Simulation summary

Q: What does DFT-r2SCAN give for Ba3LaAu2Ga6 in P6/mmm?
A: The electrons per atom (filled shells, Au 5d) is 9.7, the band centre from the Fermi level (filled shells, Au 5d) is -4.57 eV, the electrons per atom (filled shells, Ga 4s) is 1.2, the band centre from the Fermi level (filled shells, Ga 4s) is -6.15 eV, the electrons per atom (filled shells, Ga 4p) is 2.5 and the band centre from the Fermi level (filled shells, Ga 4p) is -2.07 eV.

Q: What does DFT-r2SCAN give for TiPd5Sn in P4/mmm?
A: The interband ε2 (3 eV) is 19 and the interband ε2 (5 eV) is 6.6.